First-principles data

Mo solute at the fcc Ir Σ3 (111)[1-10] STGB (coherent twin), 1.3 at/nm² of solute by r2SCAN (remark: this method missed its lab check) → E_seg at the most stable site (reference: most stable site in bulk Ir, negative = bound) -0.08 eV